Computed values

Q: What does r²SCAN give for Ba2GaO3 (space group P-1)?
A: The D_calc is 5.38 g/cm^3, the energy relative to competing phases is 70 meV atom⁻¹ and the cohesive energy per atom is 5.05 eV atom⁻¹.

Task: estimate the r²SCAN result for SrCdAlF7 (space group P2_1/c).
Answer: D_calc 4.66 g/cm^3, energy relative to competing phases 42 meV atom⁻¹ and cohesive energy per atom 4.81 eV atom⁻¹

Q: What does r²SCAN give for Zr2CuSi (space group P2_1/c)?
A: The D_calc is 6.48 g/cm^3, the energy relative to competing phases is 67 meV atom⁻¹, the cohesive energy per atom is 5.57 eV atom⁻¹ and the N(E_F) is 0.79 per eV per atom.

Q: What does r2SCAN+U give for YBO3 (space group R-3c)?
A: The D_calc is 4.13 g/cm^3.

Q: What does r²SCAN give for Sn35Si32Bi10 (space group P3) (no spin)?
A: The D_calc is 5.21 g/cm^3, the cohesive energy per atom is 3.66 eV atom⁻¹ and the N(E_F) is 0.019 per eV per atom.

Task: estimate the r²SCAN result for MnAl (space group I41/amd).
Answer: D_calc 4.88 g/cm^3, cohesive energy per atom 3.70 eV atom⁻¹ and N(E_F) 0.361 per eV per atom
Measurements on MnAl (τ (L1_0), P4/mmm) find a density of 5.2 g/cm³.

Q: What does r²SCAN give for Zr3Cd2B4 (space group R-3m)?
A: The D_calc is 7.03 g/cm^3, the energy relative to competing phases is 16 meV atom⁻¹, the cohesive energy per atom is 5.63 eV atom⁻¹ and the N(E_F) is 0.28 per eV per atom.

Task: estimate the r²SCAN result for SrMg5In (space group P4/nmm) (no spin).
Answer: D_calc 2.93 g/cm^3, cohesive energy per atom 1.99 eV atom⁻¹ and N(E_F) 0.387 per eV per atom

Task: estimate the r²SCAN result for Hf8N7 (space group P-3m1).
Answer: D_calc 13.64 g/cm^3, energy relative to competing phases 73 meV atom⁻¹, cohesive energy per atom 7.37 eV atom⁻¹ and N(E_F) 0.36 per eV per atom

Q: What does r²SCAN give for Ti2Si5 (space group P-1)?
A: The D_calc is 3.78 g/cm^3, the energy relative to competing phases is 59 meV atom⁻¹, the cohesive energy per atom is 5.08 eV atom⁻¹ and the N(E_F) is 0.26 per eV per atom.

Task: estimate the r²SCAN result for Mg3FeInN4 (space group P-42m).
Answer: D_calc 3.94 g/cm^3, energy relative to competing phases 274 meV atom⁻¹ and cohesive energy per atom 3.79 eV atom⁻¹

Task: estimate the r²SCAN result for Li4BaAl2P4 (space group Immm).
Answer: D_calc 2.82 g/cm^3 and cohesive energy per atom 3.58 eV atom⁻¹

Task: estimate the r²SCAN result for L10 FePt.
Answer: D_calc 14.98 g/cm^3, energy relative to competing phases -49 meV atom⁻¹, cohesive energy per atom 5.51 eV atom⁻¹ and N(E_F) 0.62 per eV per atom
As measured, FePt (tetraferroplatinum, P4/mmm) has a density of 15.07 g/cm³.

Q: What does r²SCAN give for HfNb2O5 (space group P-1)?
A: The D_calc is 6.56 g/cm^3, the energy relative to competing phases is 49 meV atom⁻¹ and the cohesive energy per atom is 7.17 eV atom⁻¹.

Task: estimate the r2SCAN+U+rVV10 result for Bi2NiO5 (space group P21/c).
Answer: D_calc 8.94 g/cm^3 and energy relative to competing phases 45 meV atom⁻¹

Q: What does r²SCAN give for CrGe4 (space group P4/mmm)?
A: The D_calc is 6.45 g/cm^3, the energy relative to competing phases is 222 meV atom⁻¹, the cohesive energy per atom is 3.58 eV atom⁻¹ and the N(E_F) is 0.38 per eV per atom.

Task: estimate the r²SCAN result for Ti3Ni8Zn5 (space group Pm-3m).
Answer: D_calc 8.05 g/cm^3, cohesive energy per atom 4.02 eV atom⁻¹ and N(E_F) 0.737 per eV per atom

Task: estimate the r²SCAN result for Y2In3N5 (space group R3m).
Answer: D_calc 6.32 g/cm^3, energy relative to competing phases 221 meV atom⁻¹, cohesive energy per atom 4.56 eV atom⁻¹ and N(E_F) 0.01 per eV per atom

Q: What does r²SCAN give for BaCoTe3 (space group P2_1/c)?
A: The D_calc is 5.97 g/cm^3, the energy relative to competing phases is 147 meV atom⁻¹, the cohesive energy per atom is 3.52 eV atom⁻¹ and the N(E_F) is 0.20 per eV per atom.

Q: What does r2SCAN+rVV10 give for Sc2SiTe5 (space group C2/m)?
A: The D_calc is 5.20 g/cm^3, the energy relative to competing phases is 58 meV atom⁻¹, the cohesive energy per atom is 4.12 eV atom⁻¹ and the N(E_F) is 0.31 per eV per atom.

Task: estimate the r²SCAN result for MoFe3Au3ZnSn (space group Immm).
Answer: D_calc 11.96 g/cm^3, energy relative to competing phases 66 meV atom⁻¹, cohesive energy per atom 3.87 eV atom⁻¹ and N(E_F) 0.43 per eV per atom

Task: estimate the r2SCAN+U result for VOF (space group P2/m).
Answer: D_calc 4.41 g/cm^3 and energy relative to competing phases 67 meV atom⁻¹
Experimentally, VOF (rutile, P42/mnm) has a density of 4.46 g/cm³ (directly observed density).

Q: What does r²SCAN give for Ba3ZrO5 (space group C2)?
A: The D_calc is 5.95 g/cm^3, the energy relative to competing phases is 7 meV atom⁻¹ and the cohesive energy per atom is 6.12 eV atom⁻¹.

Q: What does r2SCAN+U give for NiSiBO4 (space group I-4)?
A: The D_calc is 3.89 g/cm^3 and the energy relative to competing phases is 245 meV atom⁻¹.

Task: estimate the r²SCAN result for Y3B2 (space group Pmma).
Answer: D_calc 4.53 g/cm^3, energy relative to competing phases 62 meV atom⁻¹, cohesive energy per atom 5.26 eV atom⁻¹ and N(E_F) 0.56 per eV per atom

Task: estimate the r²SCAN result for CrTa17N9 (space group Cm).
Answer: D_calc 15.12 g/cm^3, energy relative to competing phases 135 meV atom⁻¹, cohesive energy per atom 7.62 eV atom⁻¹ and N(E_F) 0.37 per eV per atom

Q: What does r²SCAN give for Ta4VB2As (space group I4/mcm)?
A: The D_calc is 13.45 g/cm^3, the energy relative to competing phases is -47 meV atom⁻¹, the cohesive energy per atom is 7.23 eV atom⁻¹ and the N(E_F) is 0.21 per eV per atom.

Q: What does r²SCAN give for La2TiAu4O2 (space group Cmce)?
A: The D_calc is 10.49 g/cm^3, the energy relative to competing phases is 149 meV atom⁻¹, the cohesive energy per atom is 5.18 eV atom⁻¹ and the N(E_F) is 0.16 per eV per atom.

Q: What does r²SCAN give for Mg2AsN3 (space group Cmc2_1)?
A: The D_calc is 3.83 g/cm^3, the energy relative to competing phases is -139 meV atom⁻¹ and the cohesive energy per atom is 4.10 eV atom⁻¹.

Q: What does r2SCAN+U give for V2SiO6 (space group Cm)?
A: The D_calc is 3.89 g/cm^3 and the energy relative to competing phases is 94 meV atom⁻¹.

Task: estimate the r²SCAN result for Ga5RuO4 (space group P2_1/c).
Answer: D_calc 7.21 g/cm^3, energy relative to competing phases 80 meV atom⁻¹, cohesive energy per atom 4.64 eV atom⁻¹ and N(E_F) 0.14 per eV per atom

Task: estimate the r2SCAN+rVV10 result for NbCrP3 (space group C2/m).
Answer: D_calc 5.55 g/cm^3, energy relative to competing phases 78 meV atom⁻¹, cohesive energy per atom 4.87 eV atom⁻¹ and N(E_F) 0.38 per eV per atom